Calculated properties

Task: estimate the r2SCAN result for Pr₃Pd₆Ga₂ in #71 (remark: 4f moments left out).
Answer: net magnetization 0.00 μB per atom